Zr3Hf2N4 [P-3m1, trigonal] by GGA-PBEsol -> E_f -1.73 eV/atom
Sn3MgSe3Te [Pmm2, orthorhombic] by N12 -> E_f -0.46 eV/atom
InHg2CsTe4 [I222, orthorhombic] by TM -> E_f -0.42 eV/atom
TaCo5 [C2/m] by HSE (remark: doubtful) -> E_f -0.13 eV/atom
ScS2 [C2/m, monoclinic] by MACE-MPA-0 (machine-learned potential) -> E_f -1.51 eV/atom
Pt4NbSSe9 [P3m1, trigonal] by PET-MAD-S 1.6 (machine-learned potential) (remark: doubtful: it includes the strain energy of another functional's geometry) -> E_f -0.57 eV/atom
magnesium orthogermanate (Mg2GeO4) [I4/mmm, tetragonal] by MS0 -> E_f -2.10 eV/atom
Zn6Cd3MgS10 [Pm, monoclinic] by PET-MAD-S 1.6+D3(BJ) (machine-learned potential) -> E_f -1.04 eV/atom